DFT results

Li3 Pb1 in Fm-3m was studied in PET-MAD-S 1.6 (machine-learned potential), where its E_form equals -0.4 eV per atom. Within GGA-PBEsol, C2 Co3 In2 Ni3 in P-4m2 is found to have a DOS within ~0.2 eV of EF of 0.804 states/eV per atom, a DOS spin polarization near EF of -1.12 % and a largest single-site spin moment (m_max) of 0.124 μB.